DFT results

Formula	Symmetry	Case	Theory	Remark	Result
GaN (gallium mononitride)	-	pair made of fluorine incorporated on the nitrogen sublattice and magnesium incorporated on the gallium sublattice (F_N–Mg_Ga), charge 0, spin 1/2, about C1 symmetry, nucleus: Ga with 4 N at 1.94 to 1.95 Å, 3.14 Å from the atom with the most spin	r2SCAN on HSE06 geometries	this charge is never the stable one	⁶⁹Ga nuclear quadrupole coupling eQV_zz/h 2.44 MHz; net unpaired spin inside the atomic Voronoi polyhedron 0.010 electrons
elementary step H2* → 2H* on Ru(0001) in the presence of 6.9 CH3* per nm²	-	periodic surface cell of 1.02 square nanometres	harmonic transition-state theory on optB88-vdW//rev-vdW-DF2	the same calculation in rev-vdW-DF2 missed its lab check on clean surfaces' barriers	log10 k_b (s⁻¹ per site, unit coverages) at 300 °C 11.2; common logarithm of the reaction probability per surface collision from the gas phase at 300 °C, layer blocking not included 0.0
monoclinic ZrO2	P21/c	Ge on Zr's site next to interstitial O, charge +1, spin 1/2, about C1 symmetry, nucleus: Ge with 6 O at 1.84 to 1.97 Å, part of the defect, 2.69 Å from the atom with the most spin	r2SCAN on HSE06 geometries	the isotropic part lacks core polarization	isotropic ⁷³Ge hyperfine constant 8.45 MHz; ⁷³Ge axial hyperfine parameter b (defined by A∥ = a + 2b) -0.17 MHz
Ge-substituted AlSb (F-43m, 1.56% Ge occupancy on the Sb site, 2.7×10²⁰ cm⁻³)	-	periodic dopant array, charge state q = 0, cell fixed to the undoped r2SCAN+rVV10 lattice, no SOC	TASK on r2SCAN geometries	not checked against measurements	v_doped/v_undoped (band velocity at the Fermi surface, supercell folding corrected) 0.98; unfolded spectral weight at the Fermi level 96 %; Ge character of the band at the Fermi surface 2.9 %; contribution of the replaced host atom to the band at the Fermi surface before doping 1.4 %
ferroelectric orthorhombic hafnium(IV) oxide	-	pair made of fluorine incorporated on the oxygen sublattice and silicon incorporated on the hafnium sublattice (F_O–Si_Hf), defect charge 0, S = 1/2, O position (3 × Hf, d_avg = 2.10 Å), ~C1 point symmetry	DD-PBE0 on HSE06 geometries	this charge is never the stable one; the electron may be partly the host's own	sum of F atomic spin populations 0.04 electrons; sum of Hf atomic spin populations 0.04 electrons; sum of O atomic spin populations 0.32 electrons; sum of Si atomic spin populations 0.59 electrons
alpha-aluminum(III) oxide	-	pair made of nitrogen incorporated on the oxygen sublattice and a copper interstitial (N_O–Cu_i), q = +1, S = 1/2, approximately C1 symmetry	DD-PBE0 on HSE06 geometries	-	sum of Al atomic spin populations 0.01 electrons; sum of Cu atomic spin populations 0.67 electrons; sum of N atomic spin populations 0.14 electrons; sum of O atomic spin populations 0.18 electrons
conversion of one PtF6(g) with 3 CH3CH(CH3)OH(g) to Pt(s), releasing 3 CH3C(CH3)O(g) and 6 HF(g)	-	-	r2SCAN+rVV10//rev-vdW-DF2	this method missed its lab check, putting depositions too far uphill	electronic contribution to the reaction energy -6.21 eV; Gibbs free energy change at 200 °C for gaseous reactants and products each at 1 bar -10.16 eV; Gibbs free energy change at 300 °C for gaseous reactants and products each at 1 bar -10.91 eV; Gibbs free energy change at 400 °C for gaseous reactants and products each at 1 bar -11.66 eV
crystalline AlSb (F-43m) containing 6.25 Be_Al impurities per hundred Al sites (1.1×10²¹ cm⁻³)	-	periodic dopant array, charge state q = 0, cell fixed to the undoped r2SCAN+rVV10 lattice, no SOC	DFT-r2SCAN	not checked against measurements	depth of E_F below the valence-band edge for rigid undoped-host bands with the same hole count 0.272 eV; rigid-band DOS at E_F of the host at the same p-type carrier concentration 6.2e+21 per eV per cm³
hydroxylated anatase TiO2(001), with 4.7 terminal OH per nm²	-	reaction OH* + phenol → OPh* + H2O (surface group's replacement), 1.28 nm² cell	r2SCAN+rVV10	-	Bader net atomic charge on the reacting Ti atom, transition state 2.32 e; Bader net atomic charge on the reacting H atom, transition state 0.64 e
wurtzite GaN with 12.5% Sr and 12.5% Sn on the cation sublattice	-	σ = 0, Ga36Sr6Sn6N48 SQS (one configuration), homogeneous P reversal, wurtzite → h-BN-like → inverted wurtzite	r2SCAN+rVV10	-	average relative displacement of anions and cations on polarization reversal 1.285 Å; path-averaged dynamical charge of the anion -2.99 e
low quartz (silicon(IV) oxide)	-	gold incorporated on the silicon sublattice (Au_Si), minimum-energy configuration at every charge state	DFT-HSE06	the supercell may bias an open shell's anisotropy; depends on the cell's size; not checked against measurements	lowest eigenvalue of the elastic dipole tensor in charge state 0 (positive for lattice expansion) -4.7 eV; second-largest principal component of the elastic dipole tensor for charge state 0 (positive if the defect expands the lattice) 6.6 eV; largest principal value of the elastic dipole tensor in charge state 0 (positive for lattice expansion) 16.0 eV
(OH + H)/AlN(10-10) (1 OH per top Al site, 1 H per top N site)	-	etch step *Al + *OH + HCl(g) + H2O(g) → *Al-Cl + H2O(g) + H2O(g) (HCl turning OH into H2O, with H2O as the proton's relay), lateral cell size: 0.93 nm²	r2SCAN+rVV10	the saddle covers only a later part of the step; the surface is metastable, as it has a lower form; so low a frequency is only rough	lower limit on the imaginary-mode frequency ν_i at the saddle point 116 cm-1